compound & space group & method & polycrystalline shear wave velocity [km s⁻¹] & Debye temperature ΘD from the average sound velocity [K] \\
\hline
Sn₂SiGeN₄ & Cm & PET-OMat-S (machine-learned potential) & 3.685 & 507.1 \\